First-principles data

| crystal | case | functional | remark | result |
|---|---|---|---|---|
| clean (111) facet of Pt | reaction MoCl5 → MoCl4* + Cl* at a full inhibitor layer of 3-hexyne (bound by hexyne → C6H9* + ½ H2; 3.0 per nm²), 1.67 nm² surface unit cell | optB88-vdW//r2SCAN+rVV10 | not checked against measurements; a surface atom is drawn up, over an unknown barrier; an unconfirmed saddle; the adsorbed precursor is ionized, so this holds only at about one per cell | activation barrier relative to the adsorbed state 2.17 eV |
| bare CoSi₂(111) slab with a Si-Co-Si top trilayer | reaction MoO2Cl2 → MoO2Cl* + Cl*, 1.10 nm² surface unit cell | rev-vdW-DF2//r2SCAN+rVV10 | r2SCAN+rVV10 missed its lab check on barriers; a higher saddle may lie on the way; other bonds change too; the adsorbed molecule has a nearly broken bond | activation barrier relative to the adsorbed state 0.22 eV |
| clean Ge(111)-(2×2) with adatoms | reaction SiH3CH3(g) → SiH2CH3* + H* (dissociative adsorption; SiH2CH3 goes to the Ge rest atom and H to the Ge adatom) at an adatom and the nearest rest atom (bare Ge and bare Ge), surface cell area 1.66 nm² | r2SCAN+rVV10 | this method missed its lab check on barriers; a lower path may exist | Ea from the adsorbed state 0.76 eV; apparent activation energy (TS relative to the separated reactants) 0.48 eV; reverse barrier 1.46 eV; overall energy barrier (largest rise from any state to a later one) 0.76 eV |
| methylated amorphous SiO2 (a model of SiOCH), with 2.8 Si-CH3 and 1.4 OH per nm² | reaction O-H* + Ge2H6 → O-GeH2(GeH3)* + H2, 1.45 nm² cell | optB88-vdW//r2SCAN+rVV10 | r2SCAN+rVV10 missed its lab check on barriers; one patch of a glass that a learned potential made; the slab may have a lower form | activation barrier relative to the adsorbed state 1.95 eV; apparent barrier (transition state vs. separated reactants) 1.34 eV |
| F/NH-terminated β-Si₃N₄(0001) (6.0 F/nm², 6.0 NH/nm²) | ligand transfer F* + Sn(acac)2 → acac* + SnF(acac), which hands acac to a top Si atom (originally bonded to 3 N and 1 F), surface unit cell of 1.50 nm² | ωB97M-V//r2SCAN+rVV10 | r2SCAN+rVV10 missed its lab check on barriers; a lower path may exist | Ea from the adsorbed state 1.91 eV; energy of the transition state relative to the isolated reactants 1.12 eV; energy barrier of the back reaction from the adsorbed products 1.59 eV; highest overall barrier between any state and a later state, with the desorption step counted 1.91 eV |
| silicon (100)-(2×1) surface, dimer dangling bonds each saturated by one H | reaction Si-H* + SiMe3(NEt2) → Si-SiMe3* + HNEt2 (ligand exchange on a hydrogen-ended surface), surface cell area 1.18 nm² | ωB97M-V//r2SCAN+rVV10 | not checked against measurements | Ea from the adsorbed state 1.35 eV; apparent activation energy (TS relative to the separated reactants) 0.66 eV; reverse barrier height with respect to the products in their adsorbed state 0.98 eV; energetic span δE, max(Ej − Ei) with state j after state i, desorption included 1.35 eV |
| noncrystalline Al₂O₃ having OH at an areal density of 7.2 per nm², plus the surface species produced by Ru(dmbd)(CO)₃ → Ru(dmbd)(CO)₂* + CO | reaction Ru(dmbd)(CO)2* + H2 → RuH(CO)2(dmbd·H)*, 1.11 nm² surface unit cell | r2SCAN+rVV10 | not checked against measurements; a higher saddle may lie on the way; an unconfirmed saddle; one patch of a glass that a learned potential made; the slab has a lower form | activation barrier relative to the adsorbed state 1.01 eV; apparent barrier (transition state vs. separated reactants) 0.91 eV |
| clean (111) facet of Cu | reaction C4H10O3P* + H2O → BuPO3H2 + OH* at a full inhibitor layer of butylphosphonic acid (bound by BuPO3H2 → PC4H10O3* + ½ H2; 5.4 per nm²), 1.48 nm² surface unit cell | rev-vdW-DF2//r2SCAN+rVV10 | r2SCAN+rVV10 missed its lab check on layers' densities and losses; includes a rearrangement of the surface; other bonds change too | activation barrier relative to the adsorbed state 0.67 eV |
| 4H-polytype SiC(0001̄) otherwise covered by H | reaction SiCl4(g) → SiCl3* + Cl* (dissociative adsorption) at two neighbouring top atoms (bare C and bare C), surface cell area 0.98 nm² | HSE06-D3(BJ)//r2SCAN+rVV10 | r2SCAN+rVV10 missed its lab check on barriers; a spin crossing wasn't calculated | Ea from the adsorbed state 1.10 eV; apparent activation energy (TS relative to the separated reactants) 0.52 eV; reverse barrier 3.59 eV; overall energy barrier (largest rise from any state to a later one) 1.10 eV |
| amorphous HfO2 with 6.7 OH per nm², carrying the product of MoCl5 → MoCl4* + Cl* | reaction MoCl4* + H2 → MoHCl3* + HCl, 1.19 nm² cell | ωB97M-V//r2SCAN+rVV10 | not checked against measurements; one patch of a glass that a learned potential made | activation barrier relative to the adsorbed state 1.33 eV; apparent barrier (transition state vs. separated reactants) 1.27 eV; E(adsorbed products) − E(separated reactants) 0.90 eV; reaction energy from the separated reactants to the separated products 1.25 eV; overall reaction energy, separated reactants to separated products (annealed surface) 0.98 eV; E_des of the gaseous product 0.35 eV |
| model native oxide of Cu: Cu₂O(100), bridging OH coverage 5.6 per nm² | reaction CoCp(CO)2 → Co(C5H5)(CO)* + CO (CoCp(CO)2 = dicarbonyl(cyclopentadienyl)cobalt), 1.43 nm² surface unit cell | HSE06-D3(BJ)//r2SCAN+rVV10 | r2SCAN+rVV10 missed its lab check on barriers; a structure isn't fully relaxed | activation barrier relative to the adsorbed state 1.40 eV; apparent barrier (transition state vs. separated reactants) 0.55 eV |
| otherwise clean Si(111)-(2×2) with adatoms | reaction Br* + H* → HBr(g) (recombinative desorption) at an adatom and the nearest rest atom (Si-Br and Ge-H), surface cell area 1.54 nm² | rev-vdW-DF2//r2SCAN+rVV10 | r2SCAN+rVV10 missed its lab check on barriers; the saddle may be that of another motion | activation energy barrier (Ea) 1.61 eV; reverse barrier height with respect to the products in their adsorbed state 0.01 eV; energetic span δE, max(Ej − Ei) with state j after state i, desorption included 1.97 eV |
| bare Mo(110) facet | reaction Cl* + AlMe2* → AlMe2Cl (ligand's removal by a reducing agent's fragment; following AlMe2Cl → AlMe2* + Cl*; the grafted Al is bonded to three Mo of the surface), surface cell area 1.12 nm² | rev-vdW-DF2//r2SCAN+rVV10 | not checked against measurements | activation energy barrier (Ea) 0.45 eV; energetic span δE, max(Ej − Ei) with state j after state i, desorption included 2.47 eV |
| beta-ZrF₄ (100) | ligand transfer F* + SiCl2(CH3)2 → Cl* + SiFCl(CH3)2, which hands Cl to a top Zr atom (originally bonded to 6 F), surface unit cell of 1.54 nm² | HSE06-D3(BJ)//r2SCAN+rVV10 | r2SCAN+rVV10 missed its lab check on barriers | Ea from the adsorbed state 1.04 eV; energy of the transition state relative to the isolated reactants 0.18 eV; energy barrier of the back reaction from the adsorbed products 1.04 eV; highest overall barrier between any state and a later state, with the desorption step counted 1.04 eV |
| hydroxylated m-ZrO₂(1̄11) with 4.5 × 10¹⁴ bridging OH/cm² | reaction O-H* + SiMe2(NMe2)2 → O-SiMe2(NMe2)* + HNMe2 (SiMe2(NMe2)2 = bis(dimethylamino)dimethylsilane), 1.33 nm² surface unit cell | ωB97M-V//r2SCAN+rVV10 | r2SCAN+rVV10 missed its lab check on barriers; includes a rearrangement of the surface | activation barrier relative to the adsorbed state 1.16 eV |
| amorphous SiBCN with 8% H (modelled as Si28B24N54C8H10) | reaction B-N + H2O → B-OH + H-N of one molecule with one B-N bond, at one 1.45 Å bond picked for a low transition state, with the attacked B bonded to 3 N, and the leaving N to 1 H and 2 B at angles of 104° and 118° to the bond | PBE0-D3(BJ) on r2SCAN+rVV10 geometries | barely checked against measurements; the glass is a bond-switching model; other bonds change too; this glass's gap and easiest reactions may be those of defects; probably about 0.2 eV too low, to judge by coupled cluster on molecules; includes the molecule's move from another atom, where it may react more easily; the attacked bond doesn't fully break | E_act with respect to the molecule's most favorable state next to the bond 0.95 eV |
| clean (110) facet of W | reaction WCl5 → WCl5* (between the inhibitors) at a full inhibitor layer of bis(dimethylamino)dimethylsilane (bound by SiMe2(NMe2)2 → SiC4H12N* + C2H6N*; 1.3 per nm²), 1.48 nm² surface unit cell | rev-vdW-DF2//r2SCAN+rVV10 | not checked against measurements; the adsorbed precursor is ionized, so this holds only at about one per cell; the top may be a constrained point on the way into the layer | activation barrier relative to the adsorbed state 0.34 eV |